Simulation summary

Q: What does PBEsol ΔSCF on r2SCAN+rVV10 geometries give for a Si atom (bonded to H and 3 N, and to N of the surface) of intact adsorbed SiH(NMe2)3 on bare β-Si3N4(0001) (coverage 0.67 per nm²) (remark: not checked against measurements; the surface is metastable, as it has a lower form; at best metastable, as a reacted form is lower)?
A: The core-level Si 2p3/2 binding-energy shift (relative to Si bonded to H and 3 N in gaseous SiH(NMe2)3) is 1.85 eV.